Computed values

Crystal & Space group & System & Theory & Remark & Result \\
\hline
ordered BeZnS$_{0.5}$Te$_{1.5}$ & Pm & - & DFT (r2SCAN) & - & harmonic average of the effective mass of holes over crystal directions 0.305 m_e \\
ordered In$_{0.5}$Ga$_{0.5}$S$_{0.5}$Se$_{0.5}$ & P3m1 & -0.75% (0001) biaxial strain & r2SCAN+D3(BJ) & - & theoretical minimum direct band gap 1.118 eV \\
Ti3ReAu2 & P4/mmm & - & PET-OMat-S (machine-learned potential) & - & elastic modulus C$_{44}$ 71.80 GPa; ν (Hill average) 0.334; longitudinal sound speed in the polycrystalline material 4.388 km s⁻¹; transverse acoustic velocity v$_{T}$ in polycrystalline form 2.193 km s⁻¹; θ$_{D}$^el 286.8 K \\
Ca6Se3O2 & C2/m & +0.5% biaxial strain in the (001) plane & DFT (PBEsol) & - & V/N 22.2 Å^3/atom \\
CaGa$_{2}$SiN$_{4}$ & I-42m & - & DFT (r2SCAN) & - & static dielectric constant 11.2 \\
KInCl$_{3}$ & R3 & +1% equibiaxial strain in (0001), other strain components zero & AK13 & - & average high-frequency dielectric constant 2.673; n$_{avg}$ (long-wavelength limit, mean over directions) 1.635 \\
In$_{3}$Se$_{2}$S$_{2}$ & C2/m & - & DFT (PBEsol) & - & V/N 23.3 Å^3/atom \\
MgAgF4 & P21/c & - & DFT (r2SCAN) & - & unit cell dimension a 5.490 Å; b lattice parameter 4.934 Å; cell length c 5.519 Å; crystal density 4.763 g cm⁻³; average distance from each atom to its closest neighbor 2.015 Å; angle between the a and c axes of the conventional cell 103.8 ° \\
Eu$_{2}$O$_{2}$Se & P-3m1 & uniaxial strain ∥ [11-20]: -1% & SCAN+rVV10 & - & magnetization M 2.40 μB per atom \\
ordered VPtS$_{3}$Te$_{0.5}$Se$_{0.5}$ & Cm & - & MS1 & doubtful: it includes the strain energy of another functional's geometry & ΔH$_{f}$ -0.57 eV/atom \\
SbNO & Cc & - & hybrid DFT (HSE06) & - & lowest zone-center optical phonon frequency (negative if imaginary) 123.8 cm⁻¹ \\
MoSi$_{3}$C$_{4}$ & Cm & - & optB88-vdW & doubtful: it includes the strain energy of another functional's geometry & ΔH$_{f}$ 0.10 eV/atom \\
CsHgBiF$_{6}$ & P3 & - & DFT (r2SCAN) & - & static dielectric constant 19.1 \\
Al$_{4}$BNP$_{4}$ & R3m & - & DFT (r2SCAN) & - & effective mass of electrons 0.27 m_e \\
ordered Zr$_{0.75}$Ti$_{0.25}$Se$_{0.5}$Te$_{1.5}$ & P2/m & +1% (001) biaxial strain & HSE06+D3(BJ) & - & V/N 26.5 Å^3/atom \\
K$_{4}$H$_{4}$Te$_{3}$S & P1 & - & PET-MAD-S 1.6+D3(BJ) (machine-learned potential) & - & V/N 26.5 Å^3/atom \\